Computed values

Crystal & Space group & Theory & Incompressibility [GPa] \\
\hline
V$_{6}$O$_{13}$ & C2/m & r2SCAN+U & 177 \\